Relaxed structures from a DFT study of interstitial H near the interface of orthorhombic Hf0.5Zr0.5O2(100) on amorphous SiO2

They can include metastable forms and reference structures, such as a clean host or a free molecule. Learned potentials proposed many of the starting structures, and made any amorphous part.

A periodic cell (HHf25O174Si37Zr25, net moment 1 μB), relaxed in r2SCAN:
262
Lattice="11.3069 0 0 0.0483 11.343 0 0 0 25.8547" pbc="T T T"
O 9.687 7.985 0.003
O 11.193 10.259 0.016
O 6.726 1.066 0.138
O 2.881 6.003 0.149
O 4.955 7.639 0.219
O 7.267 8.833 0.248
O 9.304 1.88 0.282
O 0.347 6.774 0.306
O 4.873 4.108 0.389
O 2.446 10.911 0.37
Zr 2.419 1.833 0.945
Zr 9.114 4.118 0.938
Hf 1.099 4.966 0.931
Hf 3.562 9.294 1.055
Zr 11.297 8.599 1.182
Hf 5.908 2.773 1.345
Zr 4.645 5.831 1.288
Zr 6.831 10.694 1.256
Hf 10.465 0.599 1.422
Hf 8.23 7.393 1.395
O 8.797 10.726 1.723
O 4.251 1.588 1.769
O 10.918 3.679 1.811
O 6.596 6.185 1.851
O 1.869 8.431 1.862
O 0.936 1.081 2.449
O 7.686 3.316 2.42
O 2.024 3.403 2.425
O 5.326 10.076 2.398
O 3.199 5.575 2.649
O 8.895 5.602 2.575
O 4.169 7.901 2.647
O 9.913 7.92 2.553
O 6.487 1.014 2.714
O 11.039 10.228 2.669
O 0.695 6.115 2.923
O 5.284 4.024 2.992
O 7.485 8.653 2.969
O 3.015 10.709 3.017
O 9.783 1.607 3.094
Zr 4.605 0.506 3.611
Zr 0.255 2.845 3.606
Zr 7.059 5.11 3.643
Zr 2.423 7.321 3.608
Zr 9.269 9.691 3.713
Hf 7.942 1.809 4
Hf 3.421 4.067 4.006
Hf 10.303 6.295 4.006
Hf 5.649 8.581 3.959
Hf 1.26 10.875 3.969
O 3.476 1.974 4.437
O 10.315 4.229 4.5
O 5.821 6.518 4.472
O 1.231 8.783 4.475
O 8.074 11.092 4.505
O 0.501 1.273 5.022
O 5.063 10.329 5.032
O 7.285 3.55 5.059
O 2.745 5.802 5.112
O 9.56 8.086 5.051
O 1.668 3.545 5.214
O 8.457 5.825 5.224
O 3.931 8.071 5.241
O 10.709 10.375 5.248
O 6.147 1.299 5.277
O 9.147 2.002 5.738
O 4.671 4.237 5.706
O 0.178 6.512 5.703
O 6.944 8.795 5.687
O 2.473 11.064 5.704
Zr 2.3 1.789 6.277
Zr 9.097 4.071 6.291
Zr 4.56 6.337 6.272
Zr 0.069 8.625 6.252
Zr 6.842 10.902 6.273
Hf 10.358 0.625 6.597
Hf 5.85 2.864 6.647
Hf 1.354 5.118 6.643
Hf 8.107 7.421 6.6
Hf 3.656 9.667 6.61
O 10.933 3.96 7.141
O 1.937 8.527 7.096
O 8.681 10.792 7.136
O 4.137 1.727 7.176
O 6.407 6.228 7.15
O 0.824 1.113 7.592
O 9.883 7.947 7.629
O 7.607 3.434 7.742
O 3.13 5.641 7.686
O 5.414 10.216 7.683
O 8.77 5.679 7.845
O 4.317 7.937 7.841
O 11.045 10.208 7.8
O 6.55 1.137 7.872
O 1.959 3.377 7.915
O 0.729 6.247 8.321
O 9.741 1.735 8.376
O 5.223 3.96 8.427
O 7.507 8.541 8.378
O 3.057 10.765 8.351
Zr 2.49 7.43 8.846
Zr 0.139 2.862 8.939
Zr 6.936 5.203 8.915
Zr 9.231 9.745 8.862
Zr 4.766 0.614 8.951
Hf 1.22 10.827 9.138
Hf 10.213 6.427 9.159
Hf 7.881 1.932 9.342
Hf 3.388 3.987 9.333
Hf 5.67 8.685 9.319
O 1.163 8.756 9.615
O 10.287 4.372 9.792
O 3.453 1.92 9.899
O 5.791 6.614 9.882
O 8.316 11.269 9.951
O 0.565 1.198 10.104
O 9.601 8.162 10.222
O 2.662 5.8 10.252
O 5.084 10.398 10.317
O 6.169 1.346 10.411
O 8.378 5.997 10.4
O 3.804 8.182 10.39
O 10.714 10.366 10.351
O 7.237 3.724 10.489
O 1.555 3.526 10.626
O 11.292 6.565 11.012
O 9.176 2.219 11.057
O 4.52 4.218 11.065
O 7.011 8.96 11.064
O 2.274 10.861 11.082
Zr 4.348 6.384 11.417
Zr 0.173 8.682 11.444
Zr 2.158 1.557 11.489
Zr 9.034 4.265 11.463
Hf 9.984 0.428 11.623
Zr 6.721 11.085 11.643
Hf 8.295 7.577 11.762
Hf 1.196 5.268 11.854
O 1.881 8.28 12.241
Hf 3.475 9.517 12.229
Hf 5.848 3.518 12.432
O 10.832 4.007 12.512
O 0.243 1.504 12.603
O 8.44 11.186 12.588
O 5.845 5.688 12.711
O 4.745 7.878 12.795
O 2.94 5.85 12.893
O 8.826 5.882 12.886
O 9.819 8.278 12.875
O 10.968 10.388 12.92
O 3.428 1.128 12.977
O 6.021 1.527 13.007
O 5.209 10.569 13.089
O 1.838 3.337 13.308
Si 0.24 2.883 13.411
O 7.712 3.809 13.388
O 7.053 7.992 13.482
Si 4.799 0.699 13.731
O 0.683 5.964 13.731
O 4.446 3.549 13.823
Si 5.809 6.924 13.891
Si 10.319 9.365 14.003
O 2.766 9.898 14.085
Si 8.169 5.178 14.209
Si 2.144 6.187 14.338
Si 3.005 3.58 14.51
O 7.008 6.108 14.84
O 0.309 8.815 14.772
O 11.017 2.731 14.878
H 4.871 6.999 15.01
Si 1.893 9.021 15.103
O 9.172 9.617 15.118
O 2.487 7.513 15.156
O 2.638 4.948 15.268
O 4.794 0.836 15.362
O 9.206 4.99 15.428
O 2.775 2.389 15.577
O 0.37 0.361 15.956
Si 11.051 1.82 16.206
Si 4.09 1.904 16.387
O 9.651 7.422 16.492
O 9.504 1.611 16.617
O 4.999 3.253 16.587
Si 9.259 8.991 16.634
O 1.83 9.638 16.62
Si 9.595 5.835 16.767
Si 0.598 10.561 17.113
O 0.534 2.671 17.328
O 7.484 3.125 17.291
O 10.97 5.161 17.292
O 7.832 9.164 17.429
O 10.49 9.771 17.361
Si 6.032 3.633 17.771
O 3.714 1.403 17.887
Si 8.688 2.23 17.861
O 8.601 5.588 17.998
Si 11.134 3.829 18.209
O 6.085 5.201 18.192
O 0.889 0.013 18.484
O 8.075 1.003 18.702
O 9.725 3.161 18.707
Si 7.12 8.925 18.898
Si 7.375 5.834 18.986
O 5.604 2.755 19.06
O 5.501 9.035 19.176
O 7.4 7.401 19.317
Si 4.297 1.851 19.352
O 0.736 4.204 19.466
O 1.297 6.847 19.694
O 7.813 9.992 19.894
Si 0.362 10.936 19.938
Si 8.487 0.087 19.964
O 0.595 9.352 20
O 10.113 11.249 20.019
O 4.75 0.524 20.128
O 3.344 2.662 20.403
O 7.532 5.063 20.397
Si 1.206 5.396 20.419
O 3.11 8.691 20.395
Si 1.567 8.208 20.543
Si 4.717 8.769 20.596
O 2.681 5.107 20.977
O 1.025 0.398 21.128
O 5.132 4.369 21.204
O 8.067 0.875 21.285
O 5.226 7.421 21.341
Si 3.626 3.904 21.445
Si 4.726 0.146 21.707
Si 6.642 4.618 21.673
O 0.205 5.511 21.69
O 5.09 9.916 21.685
O 1.065 7.953 22.07
O 7.27 3.251 22.238
O 3.301 0.405 22.365
Si 7.283 1.656 22.421
Si 1.727 0.637 22.548
O 5.793 1.041 22.529
O 6.558 5.767 22.82
Si 0.466 6.638 22.829
Si 5.501 7 22.886
O 3.436 3.649 23.041
O 1.434 2.125 23.124
O 4.126 6.649 23.649
O 10.413 6.789 23.681
O 6.191 8.208 23.741
O 1.254 10.915 23.664
O 8.117 1.399 23.787
O 1.637 6.228 23.846
Si 2.536 2.837 24.123
Si 2.857 6.941 24.654
O 3.319 1.713 24.963
O 2.692 8.473 25.143
Si 5.888 8.666 25.244
Si 7.93 1.904 25.28
Si 10.196 6.444 25.265
Si 1.146 11.093 25.25
O 1.882 3.578 25.468
O 10.688 4.793 25.508
O 7.437 3.407 25.633
O 5.215 10.095 25.621
O 0.592 1.218 25.77
O 8.644 5.897 25.808

A periodic cell (HHf25O174Si37Zr25, charge +1), relaxed in r2SCAN:
262
Lattice="11.3069 0 0 0.0483 11.343 0 0 0 25.8547" pbc="T T T"
O 11.179 10.285 0.022
O 6.733 1.073 0.141
O 2.866 6.014 0.162
O 4.935 7.661 0.217
O 7.256 8.845 0.244
O 9.307 1.891 0.283
O 0.331 6.782 0.308
O 4.875 4.12 0.389
O 2.44 10.926 0.361
Zr 2.424 1.848 0.94
Zr 9.11 4.126 0.929
Hf 1.084 4.974 0.922
Hf 3.55 9.304 1.04
Zr 11.292 8.615 1.168
Hf 5.913 2.782 1.341
Zr 4.643 5.845 1.279
Zr 6.832 10.701 1.254
Hf 10.467 0.618 1.424
Hf 8.229 7.407 1.384
O 8.799 10.742 1.73
O 4.256 1.598 1.765
O 10.915 3.694 1.815
O 6.593 6.205 1.845
O 1.857 8.452 1.873
O 7.69 3.329 2.416
O 2.031 3.422 2.43
O 5.322 10.094 2.391
O 0.939 1.098 2.45
O 9.914 7.934 2.544
O 8.897 5.617 2.57
O 4.16 7.931 2.648
O 6.491 1.029 2.732
O 3.222 5.596 2.664
O 11.042 10.241 2.677
O 0.707 6.129 2.927
O 5.292 4.029 2.995
O 7.487 8.68 2.958
O 3.013 10.734 3.019
O 9.789 1.625 3.103
Zr 4.602 0.518 3.602
Zr 0.266 2.864 3.601
Zr 7.059 5.125 3.632
Zr 2.422 7.336 3.601
Zr 9.269 9.707 3.703
Hf 5.65 8.601 3.944
Hf 7.952 1.825 4.003
Hf 3.433 4.087 4.008
Hf 10.308 6.31 3.994
Hf 1.261 10.894 3.968
O 3.494 1.994 4.448
O 10.331 4.25 4.504
O 5.819 6.54 4.458
O 1.251 8.803 4.496
O 8.098 11.113 4.519
O 0.511 1.292 5.02
O 9.577 8.101 5.044
O 5.069 10.347 5.018
O 7.301 3.568 5.054
O 2.755 5.825 5.123
O 1.679 3.569 5.224
O 8.468 5.845 5.207
O 6.182 1.307 5.326
O 3.945 8.095 5.26
O 10.715 10.392 5.266
O 4.69 4.262 5.71
O 0.184 6.53 5.712
O 6.967 8.824 5.665
O 2.476 11.091 5.715
O 9.17 2.029 5.755
Zr 2.312 1.813 6.271
Zr 9.112 4.099 6.277
Zr 4.58 6.356 6.268
Zr 0.081 8.637 6.253
Zr 6.857 10.9 6.273
Hf 10.37 0.644 6.587
Hf 5.87 2.89 6.649
Hf 1.372 5.149 6.645
Hf 8.132 7.443 6.57
Hf 3.656 9.69 6.599
O 6.437 6.254 7.101
O 1.926 8.58 7.143
O 4.145 1.754 7.183
O 10.957 3.985 7.157
O 8.685 10.848 7.171
O 0.823 1.139 7.585
O 9.893 7.977 7.64
O 5.402 10.249 7.643
O 7.635 3.447 7.719
O 3.151 5.668 7.697
O 8.79 5.706 7.828
O 11.047 10.228 7.825
O 2.002 3.4 7.929
O 4.279 7.995 7.87
O 6.541 1.171 7.981
O 0.756 6.292 8.343
O 7.521 8.586 8.327
O 9.775 1.753 8.432
O 5.249 3.973 8.413
O 3.069 10.836 8.388
Zr 0.173 2.906 8.928
Zr 6.954 5.243 8.892
Zr 2.509 7.453 8.879
Zr 9.222 9.766 8.878
Zr 4.75 0.661 8.952
Hf 1.215 10.835 9.116
Hf 10.207 6.447 9.165
Hf 7.942 1.95 9.345
Hf 3.431 4.066 9.32
Hf 5.71 8.723 9.274
O 5.699 6.623 9.684
O 1.248 8.816 9.692
O 10.302 4.376 9.804
O 3.545 1.997 10.009
O 8.294 11.297 9.999
O 0.692 1.225 10.089
O 9.609 8.19 10.237
O 5.188 10.482 10.227
O 2.731 5.838 10.258
O 7.309 3.733 10.409
O 8.409 6.014 10.394
O 10.732 10.422 10.373
O 6.193 1.483 10.637
O 1.582 3.574 10.603
O 3.895 8.21 10.569
O 4.666 4.309 11.041
O 11.294 6.564 11.015
O 7.01 8.973 10.953
O 9.158 2.228 11.156
O 2.39 10.919 11.259
Zr 4.481 6.4 11.439
Zr 2.158 1.592 11.479
Zr 9.052 4.321 11.493
Zr 0.11 8.691 11.455
Hf 9.947 0.418 11.688
Zr 6.722 10.991 11.675
Hf 1.228 5.284 11.821
Hf 8.238 7.593 11.835
Hf 5.969 3.099 12.083
O 6.399 6.397 12.168
O 1.786 8.203 12.323
Hf 3.349 9.425 12.35
O 10.862 4.01 12.502
O 0.249 1.492 12.592
O 8.436 11.108 12.622
O 3.006 5.823 12.829
O 9.882 8.207 12.894
O 8.799 5.855 13.001
O 10.971 10.347 12.968
O 5.013 10.566 13.062
O 6.122 1.336 13.154
O 1.875 3.292 13.211
O 7.507 3.841 13.229
O 4.627 7.769 13.205
O 3.478 1.437 13.268
Si 0.255 2.88 13.395
O 7.278 8.343 13.529
O 4.662 3.584 13.6
Si 6.125 7.264 13.583
O 0.795 5.791 13.791
Si 4.83 0.643 13.854
Si 10.34 9.287 14.043
Si 3.247 3.098 14.148
Si 7.848 5.184 14.158
O 2.716 9.806 14.221
Si 2.268 6.102 14.285
O 6.518 6.055 14.632
O 0.307 8.682 14.824
O 11.085 2.687 14.873
O 2.904 4.753 15.084
O 2.527 7.363 15.236
Si 1.869 8.878 15.216
O 9.213 9.609 15.154
O 4.853 0.781 15.483
O 8.719 4.99 15.499
O 2.865 2.358 15.552
H 3.439 4.825 15.886
O 0.368 0.274 15.982
Si 11.072 1.753 16.197
Si 4.112 1.882 16.462
O 9.531 7.355 16.465
O 9.506 1.589 16.561
O 4.967 3.279 16.65
Si 9.427 5.77 16.747
Si 9.22 8.944 16.651
O 1.778 9.503 16.724
O 10.824 5.006 17.062
Si 0.559 10.48 17.162
O 0.545 2.613 17.322
O 7.465 3.062 17.295
O 7.796 9.138 17.448
O 10.457 9.683 17.413
Si 8.684 2.16 17.827
Si 6.051 3.61 17.822
O 3.7 1.4 17.946
Si 11.079 3.793 18.126
O 8.648 5.565 18.133
O 6.118 5.18 18.223
O 0.888 11.323 18.504
O 8.083 0.917 18.648
O 9.714 3.087 18.682
Si 7.1 8.914 18.927
O 5.61 2.734 19.103
Si 7.381 5.821 19.068
O 5.481 9.031 19.192
O 0.664 4.3 19.345
Si 4.298 1.84 19.412
O 7.376 7.392 19.359
O 1.262 6.883 19.678
O 7.8 9.973 19.926
Si 8.46 0.076 19.974
Si 0.331 10.947 19.978
O 0.559 9.367 20.073
O 10.085 11.264 20.087
O 4.759 0.517 20.18
O 3.329 2.654 20.434
Si 1.154 5.42 20.374
O 3.089 8.695 20.389
O 7.514 5.052 20.474
Si 1.549 8.218 20.561
Si 4.693 8.76 20.609
O 2.629 5.093 20.916
O 1.021 0.438 21.127
O 7.989 0.927 21.238
O 5.09 4.402 21.199
O 5.199 7.406 21.347
Si 3.586 3.927 21.445
Si 6.589 4.614 21.728
O 0.177 5.507 21.664
O 5.057 9.891 21.715
Si 4.712 0.122 21.757
O 1.084 7.923 22.09
O 7.178 3.239 22.305
O 3.282 0.403 22.39
Si 7.249 1.643 22.444
Si 1.711 0.655 22.556
O 5.783 0.985 22.601
Si 0.452 6.612 22.826
O 6.505 5.761 22.871
Si 5.466 7.008 22.899
O 3.401 3.697 23.042
O 1.423 2.143 23.131
O 4.082 6.676 23.653
O 10.397 6.78 23.67
O 6.171 8.217 23.74
O 1.222 10.931 23.663
O 8.132 1.387 23.782
O 1.607 6.195 23.862
Si 2.524 2.86 24.124
Si 2.817 6.943 24.659
O 3.32 1.74 24.959
O 2.644 8.475 25.152
Si 5.876 8.683 25.24
Si 1.133 11.112 25.249
Si 7.936 1.906 25.273
Si 10.184 6.452 25.257
O 1.873 3.59 25.474
O 10.679 4.8 25.503
O 7.439 3.41 25.624
O 5.203 10.111 25.617
O 0.592 1.239 25.774
O 8.636 5.908 25.806
O 9.679 8 25.844

A periodic cell (HHf25O174Si37Zr25, charge +1), relaxed in r2SCAN:
262
Lattice="11.3069 0 0 0.0483 11.343 0 0 0 25.8547" pbc="T T T"
O 9.673 7.992 -0.002
O 11.178 10.278 0.026
O 6.722 1.069 0.151
O 2.86 6.014 0.159
O 4.927 7.66 0.225
O 9.297 1.878 0.283
O 0.327 6.775 0.315
O 7.249 8.839 0.26
O 4.864 4.112 0.403
O 2.436 10.926 0.372
Zr 2.42 1.842 0.943
Zr 9.106 4.117 0.935
Hf 1.081 4.968 0.929
Hf 3.543 9.304 1.059
Zr 11.288 8.608 1.173
Zr 4.635 5.843 1.281
Zr 6.827 10.698 1.265
Hf 10.462 0.608 1.429
Hf 5.906 2.774 1.352
Hf 8.224 7.397 1.394
O 8.794 10.73 1.737
O 4.25 1.586 1.774
O 10.91 3.683 1.821
O 6.585 6.193 1.854
O 1.851 8.441 1.883
O 7.686 3.317 2.426
O 2.025 3.412 2.436
O 5.324 10.082 2.408
O 0.934 1.088 2.461
O 8.89 5.606 2.581
O 9.912 7.923 2.552
O 6.485 1.021 2.737
O 3.214 5.584 2.664
O 4.156 7.918 2.66
O 11.038 10.231 2.681
O 0.7 6.115 2.938
O 5.288 4.013 3.01
O 7.486 8.657 2.979
O 3.01 10.715 3.025
O 9.784 1.613 3.11
Zr 4.599 0.505 3.611
Zr 0.26 2.85 3.607
Zr 7.054 5.11 3.641
Zr 2.416 7.323 3.611
Zr 9.267 9.694 3.711
Hf 7.947 1.811 4.01
Hf 3.425 4.074 4.011
Hf 10.301 6.298 4.004
Hf 5.646 8.584 3.956
Hf 1.256 10.88 3.974
O 3.482 1.979 4.45
O 10.323 4.234 4.513
O 5.815 6.522 4.473
O 1.241 8.79 4.502
O 8.084 11.094 4.518
O 0.505 1.279 5.037
O 5.063 10.332 5.03
O 7.294 3.553 5.066
O 2.749 5.809 5.127
O 9.569 8.089 5.058
O 1.671 3.554 5.228
O 8.464 5.83 5.224
O 6.173 1.294 5.324
O 3.941 8.076 5.269
O 10.711 10.379 5.269
O 4.678 4.244 5.722
O 0.173 6.516 5.721
O 6.955 8.802 5.691
O 2.469 11.073 5.723
O 9.16 2.006 5.765
Zr 2.308 1.798 6.275
Zr 9.109 4.077 6.289
Zr 4.573 6.337 6.277
Zr 0.073 8.628 6.262
Zr 6.851 10.887 6.278
Hf 10.37 0.625 6.601
Hf 1.359 5.132 6.648
Hf 8.123 7.422 6.587
Hf 3.652 9.671 6.606
Hf 5.862 2.872 6.653
O 6.431 6.227 7.121
O 1.927 8.541 7.131
O 4.141 1.73 7.175
O 10.947 3.959 7.167
O 8.685 10.814 7.16
O 0.828 1.127 7.618
O 7.63 3.425 7.738
O 3.14 5.652 7.7
O 9.885 7.959 7.653
O 5.403 10.225 7.657
O 11.051 10.217 7.833
O 1.989 3.388 7.928
O 8.783 5.686 7.851
O 4.283 7.976 7.884
O 6.526 1.155 7.968
O 9.762 1.724 8.435
O 5.246 3.956 8.43
O 0.744 6.269 8.35
O 7.513 8.55 8.374
O 3.061 10.798 8.386
Zr 4.742 0.624 8.949
Zr 0.181 2.872 8.946
Zr 6.949 5.212 8.905
Zr 2.489 7.445 8.872
Zr 9.219 9.748 8.882
Hf 10.202 6.438 9.179
Hf 1.215 10.845 9.152
Hf 7.929 1.905 9.336
Hf 3.415 4.043 9.313
Hf 5.701 8.694 9.296
O 5.694 6.59 9.706
O 1.21 8.794 9.673
O 10.306 4.354 9.809
O 3.507 1.969 9.927
O 8.194 11.239 9.924
O 0.618 1.214 10.152
O 2.721 5.827 10.257
O 9.582 8.165 10.259
O 5.188 10.451 10.251
O 8.413 5.973 10.428
O 10.7 10.399 10.379
O 7.292 3.694 10.452
O 6.156 1.467 10.634
O 1.598 3.557 10.62
O 3.883 8.201 10.556
O 11.296 6.555 11.025
O 9.181 2.186 11.135
O 4.61 4.251 11.076
O 6.965 8.896 11.088
O 2.33 10.892 11.166
Zr 4.434 6.389 11.421
Zr 2.227 1.608 11.508
Zr 9.086 4.249 11.472
Zr 0.119 8.672 11.459
Hf 10.084 0.439 11.712
Zr 6.766 10.98 11.675
Hf 1.24 5.288 11.852
Hf 8.246 7.531 11.863
Hf 5.925 3.039 12.075
O 6.368 6.304 12.189
O 1.82 8.246 12.298
Hf 3.36 9.507 12.297
O 10.905 3.992 12.512
O 8.515 11.091 12.552
O 0.353 1.503 12.67
O 2.999 5.858 12.846
O 3.637 1.267 12.936
O 9.868 8.214 12.908
O 8.807 5.776 13.014
O 11.009 10.341 12.968
O 5.14 10.46 13.083
O 6.189 1.302 13.168
O 4.621 7.756 13.191
O 1.965 3.359 13.269
O 7.521 3.732 13.257
Si 0.356 2.914 13.438
Si 6.062 7.181 13.559
O 4.696 3.695 13.723
Si 4.856 0.585 13.787
O 0.779 5.894 13.776
O 7.347 8.042 13.757
Si 10.336 9.307 14.043
Si 7.905 5.052 14.14
O 2.69 9.936 14.143
Si 2.249 6.191 14.33
Si 3.227 3.613 14.401
H 5.606 5.009 14.424
O 6.301 5.741 14.581
O 0.307 8.744 14.838
O 11.1 2.762 14.891
O 9.202 9.641 15.144
O 2.89 4.976 15.2
O 2.548 7.517 15.173
Si 1.878 9 15.171
O 4.797 0.734 15.411
O 2.923 2.429 15.463
O 8.642 5.072 15.547
O 0.38 0.334 15.966
Si 11.1 1.813 16.203
Si 4.141 1.891 16.38
O 9.544 7.397 16.482
O 9.538 1.642 16.577
O 5.098 3.212 16.567
Si 9.224 8.989 16.649
O 1.807 9.609 16.688
Si 9.432 5.82 16.784
O 10.812 5.021 17.048
Si 0.566 10.544 17.149
O 0.589 2.659 17.324
O 7.532 3.115 17.346
O 7.8 9.175 17.446
O 10.467 9.736 17.393
Si 6.075 3.609 17.801
O 3.694 1.445 17.875
Si 8.733 2.192 17.863
Si 11.116 3.829 18.131
O 6.131 5.188 18.192
O 8.67 5.606 18.17
O 0.82 0.035 18.503
O 8.117 0.939 18.655
O 9.773 3.104 18.719
Si 7.089 8.944 18.919
O 5.594 2.749 19.077
Si 7.366 5.843 19.064
O 5.472 9.069 19.186
O 0.705 4.356 19.333
O 7.343 7.416 19.337
Si 4.265 1.867 19.357
O 1.3 6.923 19.689
O 7.792 9.993 19.925
Si 8.462 0.09 19.984
O 0.575 9.395 20.05
Si 0.33 10.972 19.976
O 4.699 0.536 20.136
O 10.082 11.26 20.115
O 3.309 2.687 20.393
Si 1.185 5.461 20.377
O 3.095 8.753 20.429
O 7.498 5.085 20.474
Si 1.559 8.258 20.576
Si 4.702 8.805 20.615
O 2.648 5.125 20.942
O 1.016 0.457 21.131
O 7.985 0.948 21.239
O 5.099 4.382 21.209
Si 3.586 3.929 21.437
O 5.201 7.448 21.351
Si 4.698 0.169 21.72
Si 6.592 4.635 21.734
O 0.185 5.542 21.652
O 5.093 9.946 21.703
O 1.062 7.964 22.096
O 7.223 3.279 22.314
O 3.275 0.418 22.385
Si 7.243 1.68 22.435
O 5.752 1.072 22.544
Si 1.704 0.662 22.561
Si 0.445 6.639 22.824
O 6.493 5.785 22.871
Si 5.458 7.034 22.9
O 3.396 3.684 23.034
O 1.41 2.144 23.146
O 4.076 6.697 23.653
O 10.39 6.779 23.676
O 6.163 8.237 23.75
O 1.225 10.932 23.668
O 8.097 1.384 23.784
O 1.601 6.219 23.857
Si 2.521 2.859 24.126
Si 2.811 6.954 24.663
O 3.316 1.739 24.963
O 2.636 8.482 25.168
Si 7.923 1.9 25.278
Si 10.179 6.445 25.262
Si 5.869 8.686 25.254
Si 1.132 11.107 25.254
O 1.872 3.59 25.479
O 10.675 4.793 25.51
O 7.431 3.404 25.635
O 5.198 10.112 25.637
O 0.587 1.233 25.783
O 8.632 5.899 25.814
